{"formula": "Ti4C2BiAs", "sg": "P-6m2", "xc": "DFT-r2SCAN", "Ti 3d PDOS at EF (states/eV/Ti atom)": 0.79, "C 2p PDOS at EF (states/eV/C atom)": 0.058, "Bi 6s PDOS at EF (states/eV/Bi atom)": 0.046, "Bi 6p PDOS at EF (states/eV/Bi atom)": 0.39, "As 4s PDOS at EF (states/eV/As atom)": 0.008, "As 4p PDOS at EF (states/eV/As atom)": 0.22}
{"formula": "PtAg2I5", "sg": "Cm", "xc": "r²SCAN+rVV10", "ħω_p [eV]": 2.37, "r.m.s. Fermi speed [×10⁵ m/s]": 7.91, "electrical resistivity times electron MFP [×10⁻¹⁶ Ω m²]": 78.4, "minimum plasma energy ħω_p [eV]": 0.27, "ħω_p (max) [eV]": 4.09, "resistivity scaling figure of merit ρλ for the best axis [×10⁻¹⁶ Ω m²]": 26.7}
{"formula": "Zn6AuPt", "sg": "R-3m", "xc": "DFT-r2SCAN", "enthalpy of formation [eV per atom]": -0.23}
{"formula": "C4H3Br3N2", "sg": "P-1", "xc": "r²SCAN+rVV10", "energy separation between the two highest valence bands [eV]": 0.20}
{"formula": "HfZrPd", "sg": "P4/nmm", "xc": "DFT-r2SCAN", "Hf 5d PDOS at EF (states/eV/Hf atom)": 0.59, "Zr 4d PDOS at EF (states/eV/Zr atom)": 0.68, "Pd 4d PDOS at EF (states/eV/Pd atom)": 0.23}
{"formula": "PbPu(AsO4)2", "sg": "C2/m", "xc": "DFT-r2SCAN", "total magnetic moment per atom [μB/atom]": 0.33}
{"formula": "Ga5Cu", "sg": "Cmmm", "xc": "DFT-r2SCAN", "ħω_p [eV]": 8.89, "r.m.s. Fermi speed [×10⁵ m/s]": 12.1, "electrical resistivity times electron MFP [×10⁻¹⁶ Ω m²]": 7.86, "minimum plasma energy ħω_p [eV]": 7.62, "ħω_p (max) [eV]": 9.86, "resistivity scaling figure of merit ρλ for the best axis [×10⁻¹⁶ Ω m²]": 6.38}
{"formula": "V2AgS4", "sg": "C2/m", "xc": "DFT-r2SCAN", "calculated full band gap of the gapped spin channel [eV]": 0.51}
{"formula": "Sn2NiY2", "sg": "C2/m", "xc": "DFT-r2SCAN", "electron occupation of the 4d subshell per yttrium atom": 2.1, "occupied Y 4d band centre relative to EF [eV]": -2.05, "electron occupation of the 3d subshell per nickel atom": 8.9, "occupied Ni 3d band centre relative to EF [eV]": -1.75, "electron occupation of the 5s subshell per tin atom": 1.3, "occupied Sn 5s band centre relative to EF [eV]": -7.80}
{"formula": "Ga4Ni3Ca2", "sg": "Fmmm", "xc": "DFT-r2SCAN", "mean atomic volume [Å³/atom]": 16.9}
{"formula": "NiCoLaSi2", "sg": "I-4m2", "xc": "DFT-r2SCAN", "principal component of the electric field gradient at the silicon site [×10²¹ V/m²]": 3.28, "asymmetry parameter η of the Si EFG tensor": 0.07}
{"formula": "NiWSrP2", "sg": "I-4m2", "xc": "DFT-r2SCAN", "density of electronic states at εF [per eV per atom]": 0.43}